Simulation summary

Within HSE06, V_O defect in the interface region of a-Al2O3 on a-SiO2 (5.2 Å into the amorphous Al2O3 from interface 1, total charge 0, reaction: among the atoms of the O vacancy + H2, a step that breaks Al-O, Al-H, Al-H, Al-O, Al-H and Al-O and forms Al-O, Al-O, Al-O and Al-H) (remark: one path at one site in one model; the products have a lower arrangement; the end differs between HSE06 and r2SCAN; not checked against measurements) is found to have a formation energy of the final state from the neutral site and gas-phase H2 of -1.05 eV. Within r2SCAN ΔSCF on r2SCAN+rVV10 geometries, an Al atom (in AlBr2; bonded to 2 Br, and to 3 O of the surface) of the adsorbed product of the step O-H* + AlBr3 → O-AlBr2* + HBr on hydroxylated α-Al2O3(0001), with 15.3 bridging OH per nm² (coverage 0.73 per nm²) (remark: its lab check passed, but had no case like this; its calibration, in a metal, may not carry over; the product may have lower forms) is found to have an EB(Al 2p3/2) (adsorbate-free surface E_vac = 0, calibrated to one experimental line) of 78.64 eV. Within r2SCAN ΔSCF on r2SCAN+rVV10 geometries, a surface O atom (bonded to H and Ge, and to Mo of the adsorbate; donating an H bond to O; 0.1 Å below the adsorbate-free surface's top heavy atom) beside intact adsorbed MoO2Cl2 on Ge(100)-(2×1), with one OH and one H on each dimer, and every OH on the same side of the row (coverage 0.78 per nm²) (remark: its lab check passed, but had no case like this) is found to have an EB(O 1s) (adsorbate-free surface E_vac = 0, calibrated to one experimental line) of 536.77 eV. one Re atom on free-standing monolayer 1T-SnS2 with one S vacancy in the upper face (where it lands from above, in a periodic sheet of 47 atoms) was studied in r2SCAN+rVV10, where its top filled electronic level, measured from the vacuum level on the side where the atom sits equals -6.18 eV and its E_LUMO vs. vacuum level on the side with the atom equals -5.44 eV. Within HSE06-D3(BJ)//r2SCAN+rVV10, the reaction O-H* + Si2Cl6 → O-Si(SiCl3)Cl2* + HCl (first ligand exchange; SiCl3 = trichlorosilyl) on hydroxylated anatase TiO2(001) surface with a terminal OH density of 4.7 nm⁻² (periodic surface cell, 1.28 nm²) (remark: not checked against measurements; a more strongly bound state lies off this path) is found to have an adsorption energy before reaction, E(adsorbed) − E(separated) of -0.80 eV. Within r2SCAN+rVV10, Cl on an inner site of S in free-standing monolayer TiS3 (remark: depends on the cell's size; a carrier spreads over the cell; such values missed their lab check) is found to have a transition level ε(+/0) measured from the VBM of 0.20 eV, a transition level ε(+/0) measured down from the CBM of 0.32 eV and an absolute (+1/0) transition level (vacuum level = 0) of -5.39 eV. the reaction Ir(CH2CHCH2)(CO)3* → Ir(CO)3* + CH2CHCH2* on Ir(111) precovered with 5.6 CO per nm² (1.61 nm² cell) was studied in r2SCAN+rVV10//rev-vdW-DF2 (remark: the same calculation in rev-vdW-DF2 missed its lab check on clean surfaces' barriers; the barrier may be far too high, as the path may not begin at the reactant's lowest pose), where its apparent activation barrier, referenced to the gas-phase reactant equals -2.74 eV and its change in transition-state energy from the clean surface, with both energies relative to the gas equals 1.27 eV. Within HSE06, a vanadium-on-silicon substitution in 4H-SiC (4H polytype, charge 0, spin 1/2, on the quasi-cubic site of Si, about Cs symmetry, nucleus: C with 3 Si at 1.86 to 1.89 Å and 1 V at 1.95 Å, 1.95 Å from the atom with the most spin, mean of 3 alike) is found to have a ¹³C isotropic hyperfine parameter a_iso of -18.4 MHz, a dipolar ¹³C hyperfine coupling constant T (A∥ = a_iso + 2T) of 0.98 MHz, a Voronoi atomic spin population ρ of -0.018 electrons, a s-projected spin magnetization within the atom's PAW sphere of -0.003 electrons and a p-orbital spin population in the atom's PAW sphere of -0.020 electrons. Within HSE06-D3(BJ)//r2SCAN+rVV10, the reaction Si-H* + TaCl5 → Si-Cl* + TaHCl4 (ligand's swap with surface hydrogen) on Si(100)-2×1 fully terminated by H–Si–Si–H dimers (slab area 1.18 nm² per cell) (remark: its k-points omit Γ, so the gap may be too wide) is found to have a calculated E_LUMO − E_HOMO of the thin slab before the step (surface states counted) of 2.12 eV, a slab HOMO energy vs. vacuum before reaction of -5.50 eV, a lowest unoccupied energy level of the starting slab with respect to vacuum of -3.38 eV, a calculated band gap of the thin slab at the transition state (surface states included) of 1.70 eV, a calculated HOMO–LUMO gap of the thin slab after reaction (including surface states, any gaseous by-product removed) of 2.10 eV and an ε_HOMO of the product slab relative to the vacuum level after removal of any volatile product of -5.72 eV. an additional O atom in a-Ti38B25N37 (mean across supercells, quantum tunneling not included) was studied in RPBE + harmonic transition-state theory on rescaled r2SCAN geometries and vibrations (remark: not checked against measurements; a cell of the glass isn't fully settled; the settled glass's own saddles weren't calculated, which makes the barrier unsure; mostly host atoms move at a saddle, so the prefactor is poor; a most stable site has a host atom moved to another place, and a lower one may have been missed; a site's energy may be too low, if the glass itself settled; for H in metallic glasses such barriers are mostly above the measured ones; a learned potential made the glass; may be off by several orders of magnitude), where its base-10 logarithm of the diffusivity in m²/s at 25 °C equals -59.6, its base-10 logarithm of the diffusivity in m²/s at 100 °C equals -49.0 and its base-10 logarithm of the diffusivity in m²/s at 400 °C equals -30.2. a Mn monomer on Rh(111) was studied in transition-state theory on RPBE with PBEsol's prefactor (remark: the same calculation in r2SCAN+rVV10 missed its lab check on barriers), where its jump rate per path along the easiest diffusion direction at 25 °C equals 2.7e+10 s⁻¹ and its jump rate per path along the easiest diffusion direction at 100 °C equals 6.5e+10 s⁻¹. An aluminum-on-nitrogen antisite defect in wurtzite AlN (N↑ − N↓ equivalent to 2 μB at q = +2 and 3 μB at q = +1) was studied in HISS (remark: such barriers missed their lab check, and real ones can be far lower), where its classical electron capture barrier at charge +2 from the configuration coordinate diagram equals 2.14 eV, its non-radiative electron-capture barrier by Marcus theory, starting from charge state +2 equals 0.81 eV and its Marcus hole-capture barrier, q = +1 equals 0.63 eV.